First-principles data

Nb2AlN (P63/mmc)
functional: PBEsol
average DOS within approximately ±0.2 eV of the Fermi level: 0.286 states/eV per atom
Hill-averaged shear modulus GH: 118.5 GPa
Young's modulus (Voigt–Reuss–Hill average): 298.4 GPa
elastic constant C11: 331.1 GPa
elastic constant C12: 136.4 GPa
elastic constant C13: 143.1 GPa

TiAl3-type TaNi3, -2.4% isotropic strain within the (100) plane
functional: HSE06
average DOS within approximately ±0.2 eV of the Fermi level: 0.266 states/eV per atom
average Fermi velocity: 6.305 10⁵ m/s
E_strained − E_unstrained: 14.63 meV atom⁻¹
half-trace of the in-plane stress tensor (compression negative): -8.572 GPa

orthorhombic NbPt2 (#63)
functional: PBEsol
remark: doubtful: this method may have relaxed the cell to another structure than the given one
average DOS within approximately ±0.2 eV of the Fermi level: 0.703 states/eV per atom
Hill-averaged shear modulus GH: 107.6 GPa
Young's modulus (Voigt–Reuss–Hill average): 283.3 GPa
Drude plasma energy ħω_p averaged over directions: 4.074 eV
⟨ρλ⟩ (orientational average): 13.13 10⁻¹⁶ Ω m²

orthorhombic ZrRhPdAu (#47), ε_[010] = +1.6%, uniaxial
functional: SOGGA
average DOS within approximately ±0.2 eV of the Fermi level: 0.189 states/eV per atom
average Fermi velocity: 3.724 10⁵ m/s
E_strained − E_unstrained: 2.493 meV atom⁻¹
uniaxial stress σ (positive in tension): 3.230 GPa

rhombohedral stannous selenide (#166), lattice fixed to that of GeSe
functional: rVV10
average DOS within approximately ±0.2 eV of the Fermi level: 0.208 states/eV per atom
average Fermi velocity: 6.338 10⁵ m/s

rhombohedral Cu2MoBr6 (#148)
functional: optB86b-vdW
average DOS within approximately ±0.2 eV of the Fermi level: 0.499 states/eV per atom
spin polarization near EF: 99.33 %
highest spin moment of any atom: 1.795 μB

rhombohedral BaZnInSn (#160)
functional: AM05
average DOS within approximately ±0.2 eV of the Fermi level: 0.535 states/eV per atom
average Fermi velocity: 5.041 10⁵ m/s

V3Ge (P4/mmm)
functional: AM05
average DOS within approximately ±0.2 eV of the Fermi level: 0.968 states/eV per atom
average Fermi velocity: 2.310 10⁵ m/s

hexagonal LuAlSn (#187)
functional: HSE06
average DOS within approximately ±0.2 eV of the Fermi level: 0.508 states/eV per atom
elastic constant C11: 83.13 GPa
elastic constant C12: 89.15 GPa
elastic constant C13: 32.14 GPa
elastic constant C33: 147.8 GPa
elastic constant C44: 57.37 GPa

ZnFeSe2 (P-4m2)
functional: LDA+SOC
remark: not the ground state
average DOS within approximately ±0.2 eV of the Fermi level: 1.039 states/eV per atom
highest spin moment of any atom: 3.161 μB
largest single-atom μ_orb (magnitude): 0.128 μB

tetragonal Zr2TiAu (#123), -1.6% isotropic strain within the (100) plane
functional: PBEsol
average DOS within approximately ±0.2 eV of the Fermi level: 0.856 states/eV per atom
average Fermi velocity: 2.673 10⁵ m/s
E_strained − E_unstrained: 5.684 meV atom⁻¹
half-trace of the in-plane stress tensor (compression negative): -2.990 GPa

orthorhombic HfTi2C (#65)
functional: BEEF-vdW
average DOS within approximately ±0.2 eV of the Fermi level: 0.817 states/eV per atom
average Fermi velocity: 2.778 10⁵ m/s